First-principles data

We ran HSE06@PBE on CdTe2Zn (space group I-42d, #122) and found that its theoretical band gap is 1.8 eV.
When rock-salt InN is calculated with LDA, the density is 8.719 g/cm³, the mean distance to the nearest neighbour is 2.306 Å, the lattice constant a is 4.613 Å and the mean distance from the In site to its 6 nearest neighbours is 2.306 Å. In experiments on InN (P63mc), the density is 6.81 g/cm³ (298 K).
When GaAl3O6 (space group R-3) (+1% uniaxial strain along [11-20]) is calculated with GGA-PBEsol, the mean electron effective mass is 0.35 electron masses.
When C2SiTi (space group R3m, #160) (-1% equibiaxial strain in (0001)) is calculated with GGA-PBEsol, the lattice constant a is 3.138 Å, the lattice constant c is 16.08 Å, the density is 3.633 g/cm³, the mean distance to the nearest neighbour is 1.922 Å, the shortest distance from Ti to its first shell of neighbours is 1.983 Å and the longest distance from Ti to its first shell of neighbours is 2.071 Å.
When O2Ti (space group Pnma, #62) ((001) plane strained biaxially by -4.5%, remaining dimensions unchanged) is calculated with GGA-PBEsol, the mean distance to the nearest neighbour is 1.811 Å, the shortest distance from Ti to its first shell of neighbours is 1.765 Å and the longest distance from Ti to its first shell of neighbours is 1.999 Å.
When Al6Cu3IrRu4 (space group Amm2, #38) (+1.5% equibiaxial strain in (001)) is calculated with r²SCAN, the volume is 13 Å³ per atom.
We ran GGA-PBE on C2CrHf (space group R-3m, #166) (using the CrNbC2 cell parameters) and found that its density of states within about 0.2 eV of the Fermi level is 0.658 states/eV per atom, its mean Fermi velocity is 2.870 10⁵ m/s, its spin polarisation near the Fermi level is 47.55 % and its largest spin moment on one atom is 1.478 μB.
We ran GGA-PBE on Fe2CoPd (space group P4/mmm) and found that its density of states within about 0.2 eV of the Fermi level is 0.714 states/eV per atom, its mean Fermi velocity is 3.436 10⁵ m/s, its spin polarisation near the Fermi level is -59.49 % and its largest spin moment on one atom is 2.796 μB.
When Pt2SnSi (space group Pmc21) is calculated with PET-OMAD-S (machine-learned potential) (remark: without LO-TO splitting), the highest zone-center phonon frequency is 401 cm⁻¹.
We ran r²SCAN on IrCu6Al (space group R-3m) (-3% biaxial strain in the (0001) plane) and found that its strain normal to the (0001) plane is 2.603 %.
We ran LDA (VWN) on LiMgSn (space group P6_3/mmc, #194) and found that its density of states within about 0.2 eV of the Fermi level is 0.387 states/eV per atom.
We ran RPBE on Cu3NbSSe3 (space group R3m, #160) (+1% equibiaxial strain in (11-20)) (remark: doubtful) and found that its mean electron effective mass is 1.10 electron masses.
We ran RPBE on IrRh (space group Pmm2, #25) and found that its density of states within about 0.4 eV of the Fermi level is 1.207 states/eV per atom and its energy relative to the Pmmm order is -8.464 meV/atom.
We ran r²SCAN on GeSi3O8 (space group P2/m) (remark: doubtful: it includes the strain energy of another functional's geometry) and found that its formation energy is -2.6 eV per atom.
We ran GFN1-xTB (tight binding) on Mo4S5Se3 (space group Cm, #8) (-1.2% equibiaxial strain in (100)) (remark: doubtful: it relaxed to a cell whose proportions differ from the given one's by over 8%) and found that its hole mass (harmonic mean over directions) is 1.290 m_e, its energy relative to the unstrained cell is 2.999 meV/atom and its mean in-plane stress, positive in tension is -2.179 GPa.
We ran HSE on a sheet of VSe2 and found that its theoretical band gap is 1.0 eV.
When AlLa3P (space group Pm-3m, #221) is calculated with GGA-PBE, the bulk modulus is 48 GPa.
When NbTa5 (space group Cmmm, #65) is calculated with LDA, the volume is 17 Å³ per atom.
We ran Stillinger-Weber (force field) on CdHgSe2 (space group P3m1, #156) and found that its volume is 28 Å³ per atom.
We ran PBE+D3(BJ) on In5GaTe2Se4 (space group P3m1) (+1% uniaxial strain along [11-20]) and found that its lattice constant a is 4.096 Å, its lattice constant c is 24.95 Å, its density is 5.532 g/cm³, its mean distance to the nearest neighbour is 2.696 Å, its shortest distance from Te to its first shell of neighbours is 2.814 Å and its longest distance from Te to its first shell of neighbours is 2.818 Å.
We ran r²SCAN on HgNi3O4 (space group Pm-3n, #223) and found that its formation energy is -0.7 eV per atom.
We ran PBE+D3(BJ) on S2W (space group P6_3/mmc, #194) (uniaxially strained by +1.5% along [1-100], zero transverse strain) and found that its static dielectric constant is 12.
When CuInLiS3 (space group Imm2, #44) is calculated with GGA-PBE, the density of states within about 0.2 eV of the Fermi level is 0.421 states/eV per atom.
We ran mBJ on Na4PbO4 (space group P-1) and found that its theoretical smallest direct gap is 3.412 eV.